## beta-gallia (C2/m), Li interstitial neighboring an In-for-Ga substitution, charge state +1, at the Ga site coordinated by 6 O at 1.94–2.07 Å
r2SCAN meta-GGA results
Bader charge of O (one atom 3.1 Å from the defect's centre): -1.34 e
Bader charge of Ga (one atom 3.2 Å from the defect's centre): 1.88 e
Bader charge of O (one atom 3.2 Å from the defect's centre): -1.30 e
Bader charge of O (one atom 3.3 Å from the defect's centre): -1.29 e
Bader charge of O (one atom 3.4 Å from the defect's centre): -1.29 e
Bader charge of O (one atom 3.8 Å from the defect's centre): -1.30 e

## hydroxylated m-HfO2(-111) with terminal and bridging OH coverages of 2.3 and 2.3 nm⁻², surface Hf atom (bonded to 6 O, and to Cl of the adsorbate; 1.6 Å below the adsorbate-free surface's top heavy atom; one of 2 alike) beside intact adsorbed AlMeCl2, adsorbed at an areal density of 0.76/nm²
r²SCAN+rVV10 results
remark: a bond of the surface opens
shortest bond length Hf-O: 2.01 Å
longest bond length Hf-O: 2.27 Å
bond length Hf-Cl (to the adsorbate): 2.58 Å